Simulation summary

We ran G0W0 from r²SCAN (with r²SCAN's spin-orbit coupling added) on HgCaCl4 in Pc, no. 7 and found that its calculated spin-orbit-corrected G0W0 minimum direct gap is 4.18 eV and its calculated difference between the direct and fundamental band gaps (G0W0+SOC) is 0.00 eV.
When CsPbF3 (cesium lead trifluoride) in Pna21, no. 33 is calculated with r2SCAN meta-GGA, the magnetization M is 0.00 μB per atom.